rev-vdW-DF2 gives CH2C(CH)O adspecies on the Si termination of NiSi2(111) (remark: this method missed its lab check) a formation energy relative to CH4(g), H2O(g) and H2(g) of 3.16 eV. DD-PBE0 on r2SCAN+rVV10 geometries gives perovskite-type SrTiO3 in which barium replaces 1 of the strontium atoms in 4 formula units ((001) film at -2% biaxial strain, space group Cmm2) (remark: not checked against measurements; for one orientation of the dopants; its symmetry isn't settled) a calculated energy gap of 3.43 eV. PBEsol ΔSCF on r2SCAN+rVV10 geometries predicts that a Mo atom (bonded to 6 F, and to O of the surface) of intact adsorbed MoF6 on Ru(0001), with a quarter layer of O in hcp hollows (2×2) (coverage 0.99 per nm²) (remark: its lab check passed, but had no case like this; partly dissociated, with a bond stretched by over 18%; its calibration, in a metal, may not carry over; less sure for a transition metal in a compound) has a binding energy of the Mo 3d5/2 photoemission line (zero at the Fermi level, calibrated using one measured line) of 230.63 eV. ωB97M-V//ωB97X-D3(BJ) gives the gas-phase dissociative electron attachment e⁻ + Zn(SMe)2 → Zn(SMe)⁻ + SMe (remark: not checked against measurements) a thermodynamic threshold (T = 0 K) of 1.61 eV. HSE06 predicts that the (H(i)–V(Mg)) defect complex in MgO (charge 0, spin 1/2, about C4v symmetry, nucleus: H with 1 O at 0.98 Å, part of the defect, 3.13 Å from the atom with the most spin) (remark: HSE06, which gave the structure, may spread the hole too far) has an isotropic ¹H HFCC a_iso of 0.04 MHz, a T(¹H) (A∥ = A_iso + 2T) of 2.08 MHz and a Voronoi spin population of the atom of -0.002 electrons. transition-state theory on optB88-vdW//r2SCAN+rVV10 predicts that Mo(CO)6 adsorbed on a full inhibitor layer of hexanethiol (bound by HexSH → C6H13* + S* + ½ H2; 2.6 per nm²), less one molecule per cell, on clean (110) surface of molybdenum (A = 1.54 nm² per cell) (remark: not checked against measurements; the adsorbed molecule has taken so much charge that it has all but reacted; with estimated vibrations) has an Arrhenius Ea for molecular desorption at 250 °C of 4.39 eV, a log10(k_des/s⁻¹) for molecular desorption at 150 °C of -31.8, a log10(k_des/s⁻¹) for molecular desorption at 250 °C of -21.8 and a log10(k_des/s⁻¹) for molecular desorption at 350 °C of -15.0. transition-state theory on r2SCAN+rVV10 gives the reaction Hf(MeCp)2Me(OMe) → Hf(MeCp)2(OMe)* + Me* (Hf(MeCp)2Me(OMe) = methoxo(methyl)bis(methylcyclopentadienyl)hafnium) at a full inhibitor layer of trimethoxy(propyl)silane (bound by Si(nPr)(OMe)3 → SiC5H13O2* + CH2O* + ½ H2; 2.0 per nm²) on clean (110) surface of tungsten (10 Pa gas pressure, 1.48 nm² cell) (remark: not checked against measurements; a product has no bond to the surface, and might desorb; an unconfirmed saddle; the inhibitors move aside, over an unknown barrier; the product can fall back, so it assumes a further step that takes 1 s; with estimated vibrations) a log10 of the site-normalized net reaction rate in s⁻¹ at 150 °C, with competing channels neglected of -15.5, a log10 of the site-normalized net reaction rate in s⁻¹ at 250 °C, with competing channels neglected of -13.5 and a log10 of the site-normalized net reaction rate in s⁻¹ at 350 °C, with competing channels neglected of -13.0. ωB97M-V//ωB97X-D3(BJ) predicts that the gas-phase reaction Al(CH3CH(CH3)O)(CH3)2 + Si(OH)(NH2)3 → Al(OSi(NH2)3)(CH3)2 + CH3CH(CH3)OH (second reactant: a molecular model of a silanol on nitride; surface modeled: silicon nitride) (remark: not checked against measurements; the new group bends back onto the metal, which a surface may not allow) has a heat of reaction ΔH at 298 K of -60.9 kJ mol⁻¹, a ΔGr at 1 bar and 100 °C of -50.2 kJ mol⁻¹, a ΔGr at 1 bar and 200 °C of -47.9 kJ mol⁻¹, a ΔGr at 1 bar and 300 °C of -45.6 kJ mol⁻¹ and a ΔGr at 1 bar and 400 °C of -43.4 kJ mol⁻¹. ωB97M-V//ωB97X-D3(BJ) gives gaseous ZnH(OMe) (name: hydrido(methoxo)zinc) (remark: the ion is at best metastable) a zinc 4s content of the orbital containing the added electron in the relaxed negative ion of 37 %, a hydrogen 1s content of the orbital containing the added electron in the relaxed negative ion of 19 %, an oxygen 2p content of the orbital containing the added electron in the relaxed negative ion of 6 %, a proportion of the additional electron's orbital in the relaxed negative ion not described by the free atoms' occupied shells of 37 % and a r.m.s. radius of the attached electron's orbital in the geometry-optimised anion of 2.3 angstrom. rev-vdW-DF2 gives trisilylamine adsorbed on bare TiN(111), ending in Ti (not dissociated, surface concentration 1.08E14 cm-2) (remark: the same calculation in r2SCAN+rVV10 missed its lab check; may include a change of the slab's magnetic state; at best metastable, as a reacted form is lower in r2SCAN+rVV10) an adsorption energy (negative if bound) of -6.59 eV. ωB97M-V//ωB97X-D3(BJ) predicts that the Cl⁻ + NbF4⁺ ion-pair channel of gas-phase NbF4Cl under electron impact (remark: not checked against measurements) has a thermodynamic threshold (T = 0 K) of 8.19 eV. r²SCAN gives Re(Ga) in ZnGaInO4 (space group P2/m) (cation-ordered phase, lowest-total-energy configuration at each defect charge) (remark: not checked against measurements) a minimum principal component of the elastic dipole tensor, charge state +4, Fermi level at the valence band maximum (positive for expansion) of 14.5 eV, a P2 (principal elastic dipole components ordered P1 ≤ P2 ≤ P3, positive = expansive), q = +4, EF = E_VBM of 21.0 eV and a highest principal component of the elastic dipole tensor, P_max (charge state +4, Fermi level at the valence band maximum, positive for expansion of the host) of 34.5 eV. RPBE//rev-vdW-DF2 gives the formation of 2 CCC* from open-chain C6* on Mo3Si(110) with Si termination (chain-C6: a chain of bare carbon atoms) (remark: a much lower path may exist) a reaction barrier measured from the adsorbed reactant of 1.87 eV. HSE06 on r2SCAN+rVV10 geometries predicts that monoclinic (P21/c) Hf0.5Zr0.5O2 with Ti on 25% of the cation sites (stress-free, one quasi-random Hf12Zr12Ti8O64 cell) (remark: not checked against measurements) has a calculated energy gap (counting any defect levels) of 4.36 eV. RPBE-D3//r2SCAN+rVV10 gives OH adsorbed on Si(100)-(2×1) with one NH2 and one H per dimer, all NH2 on the same side of the row (not dissociated, surface concentration 0.85E14 cm-2) (remark: not checked against measurements; a bond of the surface opens) an adsorption energy (negative if bound) of -2.79 eV. harmonic transition-state theory on RPBE//rev-vdW-DF2 gives the elementary step CH3N(CH3)CH2CN(CH)CH3* → CH3N(CH2)CH2CN(CH)CH3* + H* at the Al/Co-terminated (110) surface of CoAl a log₁₀ of the forward rate constant kf (s⁻¹) at 200 °C of 5.2, a log₁₀ of the forward rate constant kf (s⁻¹) at 300 °C of 6.5, a log₁₀ of the forward rate constant kf (s⁻¹) at 400 °C of 7.5 and a log10 of the reverse rate coefficient in s⁻¹ per surface site at 300 °C, for unit coverages of the reacting species of 3.5. RPBE//r2SCAN+rVV10 predicts that the reaction O-H* + ZnEt2 → O-ZnEt* + C2H6 (first ligand exchange) on hydroxylated m-HfO2(-111), OH_t = 2.3 nm⁻² and OH_br = 2.3 nm⁻² (t = terminal, br = bridging) (A = 1.31 nm² per surface cell) (remark: r2SCAN+rVV10 missed its lab check on barriers; a higher saddle may lie on the way) has a forward reaction barrier from the adsorbed state of 0.65 eV, a ΔE‡ measured from the infinitely separated reactants of 1.17 eV, a reverse barrier height with respect to the products in their adsorbed state of 1.52 eV and an effective energy barrier including the desorption step (largest climb from any state to any later state) of 1.17 eV. PBE0-D3(BJ)//ωB97X-D3(BJ) gives the gas-phase protolysis InCp + HCOOH → In(HCOO) + CpH (remark: the same calculation in ωB97M-V missed its lab check on activation energies) a H(TS) − H(separated reactants) at 298 K on the singlet (S = 0) surface of 36.4 kJ mol⁻¹. r2SCAN-D4//ωB97X-D3(BJ) predicts that the gas-phase dissociative ionization e⁻ + AcOnBu → CH3CH2CH2CH2O + CH3CO⁺ + 2 e⁻ (parent molecule: butyl acetate) has a thermodynamic threshold (T = 0 K) of 11.05 eV. LAK gives rock-salt YP (space group Fm-3m) (r2SCAN structure) (remark: its Fermi surface is small, so slight doping could change this greatly) a ballistic-limit conductance per cross-sectional area, current crossing the (001) plane of 0.0372 ×10¹⁵ S/m², a ballistic-limit conductance per cross-sectional area, current crossing the (110) plane of 0.0383 ×10¹⁵ S/m² and a ballistic-limit conductance per cross-sectional area, current crossing the (111) plane of 0.0387 ×10¹⁵ S/m². r2SCAN ΔSCF on HSE06 geometries gives an O atom (bonded to 3 Al at 1.75 to 1.98 Å; 2.6 Å from the defect's centre; 5.8 Å into the amorphous Al2O3 from the interface) at an O vacancy (charge 0; 4.5 Å into the amorphous Al2O3 from the interface) in a stack of Al2O3 film on a cation-terminated (001) In0.5Ga0.5As substrate (remark: atoms' shifts narrowly missed their lab check; one small model of the interface; the alloy is an ordered stand-in) an O 1s BE shift vs. the same atom without the defect of -0.34 eV. r2SCAN+rVV10 gives perovskite-type CaTiO3 in which zirconium replaces 5 of the titanium atoms in 8 formula units (stress-free P1 structure, one SQS configuration, axes of the pseudocubic cell with a ≤ b ≤ c) (remark: not checked against measurements) a length of lattice vector a of 3.929 angstrom, a unit-cell edge length b of 3.933 angstrom, a lattice parameter c of 3.945 angstrom, a V per formula unit of 60.93 Å^3, an average bond angle at the anions bridging octahedra of 147.7 ° and a maximum angular distortion of the unit cell from 90° of 1.8 °. CCSD(T)//ωB97X-D3(BJ) gives gas-phase dissociative attachment (e + NSi2H6 → SiH3 + SiH3N⁻) (parent molecule: disilylaminyl radical) (remark: not checked against measurements) a thermodynamic threshold (T = 0 K) of 2.39 eV. HISS predicts that missing O atom with N added, near the boundary of amorphous Al2O3 on amorphous SiO2 (in the amorphous Al2O3, 1.2 Å away from interface 1) (remark: one site in one model; includes a wider rearrangement of the stack; not checked against measurements) has a detachment energy of nitrogen as a free atom, with the charge state staying at +1 of 4.66 eV.